We ran hybrid DFT (HSE06) on triclinic Ag2TcBr4F2 (space group P-1, No. 2) and found that its computed direct band gap is 2.36 eV.
When orthorhombic Sc2Ru3Al (space group Cmmm, No. 65) is calculated with DFT (r2SCAN), the intensity reflection coefficient at 450 nm is 40 %, the intensity reflection coefficient at 550 nm is 34 %, the intensity reflection coefficient at 633 nm is 45 % and the intensity reflection coefficient at 650 nm is 48 %.